First-principles data

Task: estimate the rev-vdW-DF2 result for the Mg_Ru substitutional defect in the outermost plane of the stepped Ru(10-15) facet.
Answer: Mg height above the topmost atoms of the clean surface 0.40 Å, off-site displacement of Mg 0.41 Å, minimum Mg–Ru interatomic distance 2.82 Å, Bader net atomic charge Q(Mg) 1.32 e and Δr_max (host atoms) 0.08 Å

Task: estimate the rev-vdW-DF2 result for Mg_Ni in NiAl(100) (Al-terminated, site depth 4.3 Å).
Answer: Mg height above the topmost atoms of the clean surface -4.18 Å, off-site displacement of Mg 0.12 Å, minimum Mg–Al interatomic distance 2.65 Å, minimum Mg–Ni interatomic distance 2.68 Å, Bader net atomic charge Q(Mg) 1.47 e and Δr_max (host atoms) 0.29 Å